The N_{O}–Ta_{Hf} pair in HfO2 [Pca21] (charge +1, spin 1/2, on the O site with 3 Hf at a mean 2.10 Å, about C1 symmetry, nucleus: O with 3 Hf at 2.03 to 2.15 Å, 2.84 Å from the atom with the most spin) was studied in r2SCAN on HSE06 geometries (remark: the electron may be partly the host's own), where its CQ(¹⁷O) equals 1.88 MHz and its local spin population from Voronoi analysis equals 0.019 electrons. Ta_{i} in alpha-Al2O3 (charge +2, spin 1/2, about Ci symmetry, nucleus: O with 4 Al at 1.90 to 2.22 Å and 1 Ta at 2.08 Å, 2.08 Å from the atom with the most spin, mean of 2 alike) was studied in r2SCAN on HSE06 geometries (remark: this charge is never the stable one), where its CQ(¹⁷O) equals -1.69 MHz and its local spin population from Voronoi analysis equals 0.039 electrons.